DFT results

According to B3LYP-D4/C-PCM, the first transition state in the aqueous oxidation of the Si-C bond of Si(OH)2F-CH3 (a cluster model of a low-k organosilicate) by H2O2 (3 further explicit waters, etchant at 1 mol/L, multistep oxidation; at this point: Si-O forms and H transfer) has a Si–C(leaving group) distance of 1.863 angstrom, a magnitude of the unstable-mode frequency of 486 cm^-1, a silicon–oxygen separation along the forming bond of 1.949 angstrom and an angle between the incoming and leaving groups at the reaction center of 87 degrees.
According to B3LYP-D4/C-PCM, aqueous Si(OH)-CH2 at a corner of the cage Si4(CH2)6, whose other corners bear H (prior to attack on the bond marked by the dash) has a Si–C(leaving group) distance of 1.864 angstrom.
According to ωB97X-D3(BJ), the insertion channel of the gas-phase GeH₂ + SiCl(CH₃)₃ reaction leading to CH₃GeH₂SiCl(CH₃)CH₃ has a d(Si–C) of the broken bond in the product of 3.54 angstrom, a Mayer bond index for the cleaved Si-C bond in the product of 0.00, a new Si–Ge bond length in the product of 2.36 angstrom, a Si–Ge Mayer bond order in the product (new bond) of 0.94, a new Ge–C bond length in the product of 1.95 angstrom and a Ge–C Mayer bond order in the product (new bond) of 1.07.
According to B3LYP-D4/C-PCM, the third transition state in the aqueous cleavage of the Si-C bond of SiF3-CH2CH2SiH3 (a cluster model of SiC or SiCO) by HF2⁻ (3 further explicit waters, etchant at 1 mol/L, associative path; at this point: Si-C breaks and H transfer) has a Si–C(leaving group) distance of 2.211 angstrom and a magnitude of the unstable-mode frequency of 1262 cm^-1.
At the ωB97X-D3(BJ) level, the entrance-channel complex of the gas-phase Ga(C₂H₅)₃ + SiCl(CH₃)₃ → Ga(C₂H₅)₂Cl + Si(CH₂CH₃)(CH₃)₃ exchange reaction (2S+1 = 1) shows a silicon–carbon distance for the bond that the reaction forms of 4.03 angstrom and a Mayer bond order of the new Si–C bond made by the reaction of 0.00.
At the B3LYP-D4/C-PCM level, the intermediate in the aqueous cleavage of the Si-C bond of Si(OH)3-C2H5 (a cluster model of a low-k film, as made or after a plasma) by HF2⁻ (3 further explicit waters, etchant at 1 mol/L, associative path; at this point: adduct) shows a Si–C(leaving group) distance of 1.881 angstrom, a Si–F bond distance (new bond) of 1.754 angstrom and an angle θ between the newly formed bond and the bond to the leaving group (LG) of 93 degrees.
According to B3LYP-D4/C-PCM, the first transition state in the aqueous cleavage of the Si-C bond of Si(OH)F2-CH2SiH3 (a cluster model of SiC or SiCO) by NH2O⁻ (3 further explicit waters, etchant at 1 mol/L, associative path; at this point: 2 Si-O bonds form and H transfer) has a Si–C(leaving group) distance of 1.878 angstrom and a magnitude of the unstable-mode frequency of 146 cm^-1.
At the ωB97X-D3(BJ) level, the product complex of the gas-phase reaction Hf(MeCp)2(CH3)2 + Si(NH2)4 → Hf(MeCp)(CH3)2(NH2) + Si(NH2)3(cyclo[C(CH3)CHCHCHCH]) (singlet; second reactant: a molecular model of an amino group; surface modeled: silicon nitride) shows a silicon–carbon distance for the bond that the reaction forms of 2.01 angstrom and a Mayer bond order of the new Si–C bond made by the reaction of 0.80.